DFT results

Ge3Si3N8 [R3], -3.6% strain applied along the [0001] axis / HSE06@PBE / calculated band gap: 4.53 eV
YbZnS2 [R-3m], at 8 GPa / LAK (remark: 4f levels left out) / harmonic mean of the directional hole effective masses: 0.704 mₑ
TiWNbC2 [R3m] / PBEsol / DOS within ~0.2 eV of E_F: 0.375 states/eV per atom
NbPCl [P3m1] / PBE+D3(BJ) / E_f: -0.63 eV per atom